Computed values

formula & space group & method & remark & E_mix (ref. CaF₂ and MgF₂, both Fm-3m) [meV/atom] \\
\hline
CaMgF4 & P4/mmm & r2SCAN meta-GGA & doubtful & 53.50 \\